{"formula": "ErTi2Fe9", "sg": "R-3m", "case": "(10-14) surface", "xc": "r2SCAN", "surface energy [J/m²]": 2.45}
{"formula": "MoSe7F48", "sg": "R-3, rhombohedral", "case": "(11-20) facet", "xc": "r²SCAN+rVV10", "surface energy [J/m²]": 0.13}
{"formula": "Ga3Fe5", "sg": "Fmm2, orthorhombic", "case": "(101) facet", "xc": "r2SCAN", "surface energy [J/m²]": 1.49}
{"formula": "Ag4SO4Te", "sg": "P213, cubic", "case": "(100) facet", "xc": "r2SCAN", "surface energy [J/m²]": 0.32}
{"formula": "Fe5Al4Si", "sg": "P4/mmm", "case": "(103) surface", "xc": "r2SCAN", "surface energy [J/m²]": 1.92}
{"formula": "InSc2S", "sg": "R-3m, rhombohedral", "case": "(10-14) facet", "xc": "r2SCAN", "surface energy [J/m²]": 0.83}
{"formula": "La16Si11Sb", "sg": "P-4, tetragonal", "case": "(100) facet", "xc": "r2SCAN", "surface energy [J/m²]": 0.99}
{"formula": "InHg2AgTe4", "sg": "I-42m, tetragonal", "case": "(102) facet", "xc": "r²SCAN+rVV10", "surface energy [J/m²]": 0.34}
{"formula": "Cu2GeSeS2", "sg": "Cc, monoclinic", "case": "(110) facet", "xc": "r2SCAN", "surface energy [J/m²]": 0.43}
{"formula": "Zn4Pd4La3", "sg": "Immm, orthorhombic", "case": "(011) facet", "xc": "r2SCAN", "surface energy [J/m²]": 1.00}
{"formula": "WSi8As7S8", "sg": "P1, triclinic", "case": "(01-1) facet", "xc": "r²SCAN+rVV10", "surface energy [J/m²]": 0.20}
{"formula": "B2 AgLa", "case": "(110) facet", "xc": "r2SCAN", "surface energy [J/m²]": 0.81}